Calculated properties

Ba2Pd (space group P-3m1)
functional: linear response in PBEsol
electron-phonon coupling strength: 0.12

rock-salt LaTe (space group Fm-3m)
functional: linear response in PBEsol
electron-phonon coupling strength: 0.42

LaYTe (space group I4/mmm)
functional: linear response in PBEsol
electron-phonon coupling strength: 0.44

AlB2-type ThSi2
functional: linear response in PBEsol
electron-phonon coupling strength: 0.38

Nb4C3S (space group P3m1)
functional: linear response in PBEsol
electron-phonon coupling strength: 0.64

Li2Rh (space group P6/mmm)
functional: linear response in PBEsol
electron-phonon coupling strength: 0.25

BaRh2P2 (space group I4/mmm)
functional: linear response in PBEsol
electron-phonon coupling strength: 0.49

La3Mg2In (space group P-3m1)
functional: linear response in r²SCAN
electron-phonon coupling strength: 0.69

PaAsO (space group P4/nmm)
functional: linear response in PBEsol
electron-phonon coupling strength: 0.15

LaTh2Sb3 (space group P-3m1)
functional: linear response in PBEsol
electron-phonon coupling strength: 0.25

CaTi2N3 (space group P-3m1)
functional: linear response in r²SCAN
electron-phonon coupling strength: 0.81

MgNb2MoH4 (space group P4/mmm)
functional: linear response in PBEsol
electron-phonon coupling strength: 0.46

NaIn2Sn (space group P4/mmm)
functional: linear response in PBEsol
electron-phonon coupling strength: 0.72

ThZnGa (space group P-6m2)
functional: linear response in PBEsol
electron-phonon coupling strength: 0.73

NiAs-type TiAs (space group P63/mmc)
functional: linear response in PBEsol
electron-phonon coupling strength: 0.34

BiTa2S4 (space group R-3m)
functional: linear response in PBEsol
electron-phonon coupling strength: 0.70

Ac2NiPd (space group Amm2)
functional: linear response in PBEsol
electron-phonon coupling strength: 0.41

Y2HfN3 (space group Immm)
functional: linear response in PBEsol
electron-phonon coupling strength: 0.37

NbRe (space group Pm-3m)
functional: linear response in PBEsol
electron-phonon coupling strength: 0.15

La6InGa (space group P4/mmm)
functional: linear response in PBEsol
electron-phonon coupling strength: 1.95

A15 Nb3Sn
functional: linear response in PBEsol
electron-phonon coupling strength: 1.66
experiment: electron–phonon coupling constant 1.8 (A15)

LaPdH3 (space group Pm-3m)
functional: linear response in PBEsol
electron-phonon coupling strength: 0.32

PtGe2 (space group Pnnm)
functional: linear response in r²SCAN
electron-phonon coupling strength: 0.45

LiRh2Sn (space group Fm-3m)
functional: linear response in PBEsol
electron-phonon coupling strength: 0.10

KZn2As2 (space group I4/mmm)
functional: linear response in PBEsol
electron-phonon coupling strength: 0.38

SrTl (space group Pm-3m)
functional: linear response in PBEsol
electron-phonon coupling strength: 0.63

ThSb2 (space group P4/nmm)
functional: linear response in PBEsol
electron-phonon coupling strength: 0.27

SnP3 (space group R-3m)
functional: linear response in PBEsol
electron-phonon coupling strength: 0.42

ScZrRhPd (space group F-43m)
functional: linear response in PBEsol
electron-phonon coupling strength: 0.81

RhIrAl2 (space group Fm-3m)
functional: linear response in PBEsol
electron-phonon coupling strength: 0.18

LaNiPt4 (space group P-6m2)
functional: linear response in PBEsol
electron-phonon coupling strength: 0.42

TiSi (space group Cmcm)
functional: linear response in PBEsol
electron-phonon coupling strength: 0.14